1. BaMn₂N₂ [P3]: r2SCAN meta-GGA theoretical density 5.28 g/cm^3, energy above the convex hull of competing phases 37 meV atom⁻¹, cohesive energy of the solid 4.26 eV atom⁻¹
2. Ca₂Y₂O₅ [P1̄]: r2SCAN meta-GGA theoretical density 4.06 g/cm^3, energy above the convex hull of competing phases 106 meV atom⁻¹, cohesive energy of the solid 6.43 eV atom⁻¹
3. Ni6PtO8 [Fm-3m]: r²SCAN+U theoretical density 7.51 g/cm^3
4. BaSn2AsN [C2221]: r2SCAN meta-GGA theoretical density 5.43 g/cm^3, energy above the convex hull of competing phases 195 meV atom⁻¹, cohesive energy of the solid 3.61 eV atom⁻¹
5. Pd₃Sn₂Se₂ [R3̄m]: r²SCAN+rVV10 theoretical density 8.49 g/cm^3, energy above the convex hull of competing phases 114 meV atom⁻¹, cohesive energy of the solid 4.08 eV atom⁻¹, DOS at E_F 0.54 per eV per atom
6. Bi₄As₂Se₃ [P3̄m1]: r²SCAN+D4 theoretical density 8.01 g/cm^3, energy above the convex hull of competing phases 31 meV atom⁻¹
7. Co₄Ge₅ [Pnma]: r2SCAN meta-GGA theoretical density 7.93 g/cm^3, energy above the convex hull of competing phases 127 meV atom⁻¹, cohesive energy of the solid 4.22 eV atom⁻¹, DOS at E_F 0.20 per eV per atom
8. ordered GeSe₀.₅S₀.₅ [Pmc2₁]: rev-vdW-DF2 theoretical density 4.78 g/cm^3, energy above the convex hull of competing phases 9 meV atom⁻¹
9. RuAu3P3 [P-1]: r²SCAN+rVV10 theoretical density 11.43 g/cm^3, energy above the convex hull of competing phases 118 meV atom⁻¹, cohesive energy of the solid 4.34 eV atom⁻¹, DOS at E_F 0.21 per eV per atom
10. W₂MoO₇ [P2₁]: r2SCAN meta-GGA theoretical density 8.28 g/cm^3, energy above the convex hull of competing phases 27 meV atom⁻¹, cohesive energy of the solid 6.33 eV atom⁻¹, DOS at E_F 0.14 per eV per atom
11. lithium nickelate [C2/m]: r²SCAN+U theoretical density 4.94 g/cm^3, energy above the convex hull of competing phases 37 meV atom⁻¹, DOS at E_F 0.08 per eV per atom [experiment: LiNiO2 (layered, R-3m): density 4.8 g/cm³ (theoretical (crystallographic) density)]
12. Hf5B2 [I4/mmm]: r2SCAN meta-GGA theoretical density 11.98 g/cm^3, energy above the convex hull of competing phases 174 meV atom⁻¹, cohesive energy of the solid 6.60 eV atom⁻¹, DOS at E_F 0.85 per eV per atom
13. TiNi₆Si [P4/mmm]: r2SCAN meta-GGA theoretical density 8.16 g/cm^3, energy above the convex hull of competing phases 6 meV atom⁻¹, cohesive energy of the solid 5.10 eV atom⁻¹, DOS at E_F 0.31 per eV per atom
14. Bi2Ga4O8(O2) [Pnma]: r²SCAN+rVV10 theoretical density 7.12 g/cm^3, energy above the convex hull of competing phases 46 meV atom⁻¹, cohesive energy of the solid 4.59 eV atom⁻¹
15. LaTa₅N₄ [Cmcm]: r2SCAN meta-GGA theoretical density 13.19 g/cm^3, cohesive energy of the solid 7.44 eV atom⁻¹, DOS at E_F 0.37 per eV per atom
16. Bi₆Sb₄Se₁₅ [P3̄], without spin polarization: r²SCAN+rVV10 theoretical density 6.20 g/cm^3, cohesive energy of the solid 3.00 eV atom⁻¹, DOS at E_F 0.017 per eV per atom
17. BaTi₃Ga₅ [P4/mmm]: r2SCAN meta-GGA theoretical density 5.70 g/cm^3, energy above the convex hull of competing phases 190 meV atom⁻¹, cohesive energy of the solid 3.72 eV atom⁻¹, DOS at E_F 0.70 per eV per atom
18. SrMoSiO₆ [C2/m]: r2SCAN meta-GGA theoretical density 4.13 g/cm^3, energy above the convex hull of competing phases 159 meV atom⁻¹, cohesive energy of the solid 5.93 eV atom⁻¹
19. Ga₅Ge₂Bi [R3̄m]: r2SCAN meta-GGA theoretical density 5.73 g/cm^3, energy above the convex hull of competing phases 46 meV atom⁻¹, cohesive energy of the solid 2.99 eV atom⁻¹
20. TiTaN₃ [C2/m]: r2SCAN meta-GGA theoretical density 7.18 g/cm^3, cohesive energy of the solid 6.77 eV atom⁻¹
21. La2Th2Pu [I4/mmm]: r²SCAN+rVV10 theoretical density 10.38 g/cm^3, cohesive energy of the solid 4.98 eV atom⁻¹, DOS at E_F 1.071 per eV per atom
22. AgInSn₂As₄ [I4̄]: r²SCAN+rVV10 theoretical density 5.73 g/cm^3, energy above the convex hull of competing phases 22 meV atom⁻¹, cohesive energy of the solid 3.24 eV atom⁻¹, DOS at E_F 0.00 per eV per atom
23. Ba₂BiCoO₅ [P2₁]: r²SCAN+U theoretical density 6.81 g/cm^3, energy above the convex hull of competing phases 21 meV atom⁻¹
24. Ge5C2F2 [Cmcm]: r²SCAN+rVV10 theoretical density 4.94 g/cm^3, energy above the convex hull of competing phases 300 meV atom⁻¹, cohesive energy of the solid 4.61 eV atom⁻¹, DOS at E_F 0.15 per eV per atom